Calculated properties

Q: What does PET-OMat-S (machine-learned potential) give for a (0 0 1)-oriented surface of PdNi₄S₈ (F4̄3m) (4.7 Å film)?
A: The specific surface energy is 0.25 J m-2.

Q: What does DFT-HSE06 give for the (010) surface of SrSiO3 (Pna21) (5.6 Å film)?
A: The calculated smallest valence-to-conduction band gap at the same k-point is 5.003 eV.

Q: What does DFT-HSE06 give for In₂AlAsSb₂ (Pm)?
A: The calculated largest gap near EF is 0.495 eV and the calculated HOMO-LUMO energy gap ΔEHL is 0.495 eV.

Task: estimate the DFT-r2SCAN result for WCo₂ (Fd3̄m).
Answer: unit-cell parameter a 6.654 Å, density ρ 13.60 g cm⁻³, average nearest-neighbour interatomic distance 2.488 Å and average distance d_avg from W to the 16 nearest atoms 2.789 Å